First-principles data

copper, biaxially strained by +0.5% in the (110) plane by r²SCAN => electron-phonon coupling parameter 0.128, average distance an electron travels between collisions at 300 K 40.08 nm; vs lab value: unstrained Cu (Fm-3m): electron–phonon coupling constant 0.13 (tunnelling)
CoGa2Se4 (I-42m), biaxially strained by -1.5% in the (001) plane by PBEsol => Γ-point frequency of the computational cell's topmost phonon branch 280.5 cm-1, largest local magnetic moment (spin contribution) 2.019 Bohr magnetons, strain-induced change in total energy 2.407 meV/atom, avg. in-plane stress (+ = tension) -1.157 GPa
Ba3Sc2ZrS9 (P-3m1) by MACE-MPA-0 (machine-learned potential) => Γ-point frequency of the computational cell's topmost phonon branch 383.2 cm-1
Ti2HfGa5 (I4mm) by r²SCAN => formation energy from the elements -0.4 eV per atom
Hg4SSeTe2 (Amm2) by PBEsol => lowest Γ-point phonon frequency excluding acoustic modes (imaginary reported as negative) 16.04 cm-1
TiNb5C3 (R3) by HSE06 => calculated VBM–CBM gap 0.0 eV
RbNaMgO2 (C2/c) by r²SCAN => lowest Γ-point phonon frequency excluding acoustic modes (imaginary reported as negative) 62.77 cm-1, average high-frequency dielectric constant 2.836, n_∞ (orientational average) 1.684
Sr2Si3Ge (Pmm2) by PET-OMat-S (machine-learned potential) => lowest Γ-point phonon frequency excluding acoustic modes (imaginary reported as negative) 38.63 cm-1
Ru4AlGe3 (Im-3m) by WC (remark: doubtful: it includes the strain energy of another functional's geometry) => energy relative to the composition-weighted average of RuAl and RuGe in their Pm-3m forms -23.16 meV/atom
Mg2Cd2STe3 (Cm), at 1 GPa by HSEsol => calculated E_g (direct) 2.106 eV
RbAlCl6 (P1) by vdW-DF3-opt1 => formation energy from the elements -1.5 eV per atom
Sc8In2AlGa (Imm2) by r²SCAN => atomic volume 22 Å³ per atom